Computed values

r2SCAN-D4//ωB97X-D3(BJ) gives gaseous MoCl2(PMe3)⁻ (sextet, anion of: dichloro(trimethylphosphine)molybdenum) (remark: a ground state's spin is unsure) a quartet-state electronic energy with respect to the sextet state of 0.01 eV.